Calculations on CdZnSSe (space group Pmm2) with DFT (PBE) yield an enthalpy of formation of -0.67 eV atom⁻¹.
With revPBE, we obtain for Zr₃GeO₈ (space group P-43m) (remark: doubtful: it includes the strain energy of another functional's geometry) an enthalpy of formation of -2.80 eV atom⁻¹.
Calculations on RuFe (space group Pm-3m) with DFT (PBE) yield an enthalpy of formation of 0.18 eV atom⁻¹.
With DFT (LDA), we obtain for B4NPAs2 (space group R3m) (remark: doubtful: it includes the strain energy of another functional's geometry) an enthalpy of formation of -0.09 eV atom⁻¹.
With DFT (r2SCAN), we obtain for Ta4Co7Ag (space group C2/m) (remark: doubtful: it includes the strain energy of another functional's geometry) an enthalpy of formation of 0.12 eV atom⁻¹.
Calculations on Sr2CdWO6 (space group Imm2) with DFT (PBEsol) yield an enthalpy of formation of -2.39 eV atom⁻¹.
With DFT (PBE), we obtain for AuGaAsCl (space group I212121) an enthalpy of formation of -0.32 eV atom⁻¹.
Calculations on VSiC₂ (space group P6₃mc) with DFT (PBE) yield an enthalpy of formation of 0.07 eV atom⁻¹.
Calculations on Tl2MnCoBr6 (space group P-3m1) with PET-OMat-S (machine-learned potential) yield an enthalpy of formation of -0.81 eV atom⁻¹.
Calculations on Ti5RuAl10 (space group P4mm) with PET-OMat-S (machine-learned potential) yield an enthalpy of formation of -0.43 eV atom⁻¹.
Calculations on alpha-Ge₃N₄ with PET-OMAD-S (machine-learned potential) yield an enthalpy of formation of -0.20 eV atom⁻¹. Experimentally, Ge3N4 (phase not stated) has a formation enthalpy of -65.27 kJ/mol (298 K).
With PBE+D3(BJ), we obtain for ReSeTe (space group P3m1) an enthalpy of formation of 0.06 eV atom⁻¹.